Formula  Space group  Functional  Remark  Result
K₂ScSbTe₂S₂  P2/m, monoclinic  HLE17  doubtful  directional harmonic mean hole mass ⟨1/m_h*⟩⁻¹ 0.465 m₀
RbCdSbBr₃Cl₃  P1, triclinic  r2SCAN+SOC  -  average electron effective mass 1.28 m₀